Crystal & System & Functional & Remark & Result \\
\hline
amorphous HfO2 with 6.7 OH/nm² & reaction HfCl4 → HfCl3* + Cl* at a full inhibitor layer of pivalic acid (bound by tBuCOOH + OH* → C5H9O2* + H2O; 3.3 per nm²), less one molecule per cell,, surface cell area 1.19 nm² & optB88-vdW//r2SCAN+rVV10 & not checked against measurements; in the adsorbed product the ligand only bridges to the surface; one patch of a glass that a learned potential made & reaction energy (from the separated reactants to the adsorbed products) -1.97 eV \\
β-Si3N4(0001) with 6.0 OH and 6.0 NH per nm², carrying the product of O-H* + Ru(EtCp)(dmpd) → O-Ru(EtCp)* + Hdmpd & reaction Ru(EtCp)* + H2 → RuH* + EtCpH, surface cell area 1.50 nm² & r2SCAN+rVV10 & not checked against measurements; the reference surface relaxed to a lower form; the slab has a lower form & reaction energy (from the separated reactants to the adsorbed products) 0.11 eV \\
bare Co(0001) slab & reaction C2H3O2* + H2O → AcOH + OH* at a full inhibitor layer of acetic acid (bound by AcOH → C2H3O2* + ½ H2; 6.8 per nm²), surface cell area 1.47 nm² & r2SCAN+rVV10 & this method missed its lab check on layers' densities and losses; other bonds change too & reaction energy (from the separated reactants to the separated products) 0.43 eV \\
disordered RuO2 layer on Ru(0001), with 3.8 OH per nm² (a model of ruthenium's native oxide) & reaction Ru(EtCp)2 → C14H17Ru* + H* (by C-H scission; Ru(EtCp)2 = bis(ethylcyclopentadienyl)ruthenium) at a full inhibitor layer of bis(dimethylamino)dimethylsilane (bound by SiMe2(NMe2)2 + H* → SiC4H12N* + C2H7N; 1.9 per nm²), less one molecule per cell,, surface cell area 1.57 nm² & optB88-vdW//r2SCAN+rVV10 & not checked against measurements; its electronic state is in doubt; one patch of a glass that a learned potential made & reaction energy (from the separated reactants to the adsorbed products) 0.00 eV \\